TPSS run on Cs₂FeCdGe₆N₆ in Fm3̄m, cubic finished: theoretical band gap = 1.65 eV
PBEsol run on Be-Re-Ga compound Be₄ReGa in F4̄3m, cubic finished: volume = 9.8 Å³/atom
PBE+U run on KTlCrO₃ (potassium thallium chromium oxide) in Cmcm, orthorhombic finished: theoretical gap between filled and empty bands at the mesh's k-points, which can be wider than the band gap (0 if under 0.1 eV) = 1.02 eV
PBEsol run on In₃AlAs₄ (indium aluminum arsenide) in Cm, monoclinic, (001)-plane biaxial strain: -0.5% finished: volume = 26.5 Å³/atom
PET-MAD-S 1.6 (machine-learned potential) run on ThMoB₄ (thorium molybdenum boride) in Cmmm, orthorhombic finished: formation energy = -0.66 eV/atom
PBE run on K₃RbSeTe₄ in Imm2, orthorhombic, (001)-plane biaxial strain: -1% finished: volume = 42.8 Å³/atom
PW91 run on Fe-Ni compound FeNi in Pm3̄m, cubic finished: formation energy = 0.04 eV/atom
PBE+D3(BJ) run on HAsTe₃ in R3̄, rhombohedral finished: lattice constant a = 7.156 Å, lattice constant c = 15.30 Å, density = 6.736 g/cm³, mean distance to the nearest neighbour = 2.381 Å, shortest distance from As to its first shell of neighbours = 2.878 Å, longest distance from As to its first shell of neighbours = 2.936 Å